Calculations on Zn5Cu4 (I4/mmm) with r2SCAN meta-GGA yield a reflectance at 450 nm of 63 %, a reflectance at 550 nm of 66 %, a reflectance at 633 nm of 68 % and a reflectance at 650 nm of 68 %.
Calculations on Zn8Hf (I4/mmm) with r2SCAN meta-GGA yield a reflectance at 450 nm of 65 %, a reflectance at 550 nm of 63 %, a reflectance at 633 nm of 64 % and a reflectance at 650 nm of 65 %.
Calculations on IrFe2W (P4/mmm) with r2SCAN meta-GGA yield a reflectance at 450 nm of 58 %, a reflectance at 550 nm of 63 %, a reflectance at 633 nm of 63 % and a reflectance at 650 nm of 63 %.
With r2SCAN meta-GGA, we obtain for Al3Zn2Au8 (Cmmm) a reflectance at 450 nm of 73 %, a reflectance at 550 nm of 79 %, a reflectance at 633 nm of 82 % and a reflectance at 650 nm of 82 %.
With r2SCAN meta-GGA, we obtain for Ta5NbMo4 (P4/mmm) a reflectance at 450 nm of 50 %, a reflectance at 550 nm of 50 %, a reflectance at 633 nm of 55 % and a reflectance at 650 nm of 56 %.
Calculations on PdCu2Te6 (P-31m) with r2SCAN+rVV10 yield a reflectance at 450 nm of 79 %, a reflectance at 550 nm of 82 %, a reflectance at 633 nm of 83 % and a reflectance at 650 nm of 83 %.
With r2SCAN meta-GGA, we obtain for AuAg3Hf4 (P4mm) a reflectance at 450 nm of 56 %, a reflectance at 550 nm of 52 %, a reflectance at 633 nm of 51 % and a reflectance at 650 nm of 51 %.
Calculations on PdInGe (F-43m) with r2SCAN meta-GGA yield a reflectance at 450 nm of 72 %, a reflectance at 550 nm of 60 %, a reflectance at 633 nm of 52 % and a reflectance at 650 nm of 51 %.
Calculations on Sn2SrP2 (R-3m) with r2SCAN+rVV10 yield a reflectance at 450 nm of 48 %, a reflectance at 550 nm of 43 %, a reflectance at 633 nm of 42 % and a reflectance at 650 nm of 43 %.
Calculations on In3Rh2Ca (Cmcm) with r2SCAN meta-GGA yield a reflectance at 450 nm of 42 %, a reflectance at 550 nm of 48 %, a reflectance at 633 nm of 54 % and a reflectance at 650 nm of 54 %.
Calculations on Zn2Y2Te (P-6m2) with r2SCAN meta-GGA yield a reflectance at 450 nm of 31 %, a reflectance at 550 nm of 25 %, a reflectance at 633 nm of 30 % and a reflectance at 650 nm of 32 %.
With r2SCAN meta-GGA, we obtain for MoPt2-type Pt2V a reflectance at 450 nm of 66 %, a reflectance at 550 nm of 63 %, a reflectance at 633 nm of 62 % and a reflectance at 650 nm of 62 %.
With r2SCAN meta-GGA, we obtain for Nb3P2 (Pnma) a reflectance at 450 nm of 50 %, a reflectance at 550 nm of 53 %, a reflectance at 633 nm of 54 % and a reflectance at 650 nm of 54 %.
With r2SCAN meta-GGA, we obtain for ZnRu3Ta2 (P4/mmm) a reflectance at 450 nm of 54 %, a reflectance at 550 nm of 55 %, a reflectance at 633 nm of 56 % and a reflectance at 650 nm of 56 %.
Calculations on MoYC2 (Pnma) with r2SCAN meta-GGA yield a reflectance at 450 nm of 48 %, a reflectance at 550 nm of 48 %, a reflectance at 633 nm of 49 % and a reflectance at 650 nm of 50 %.
With r2SCAN meta-GGA, we obtain for CuRu3Sc2 (R-3m) a reflectance at 450 nm of 63 %, a reflectance at 550 nm of 65 %, a reflectance at 633 nm of 68 % and a reflectance at 650 nm of 68 %.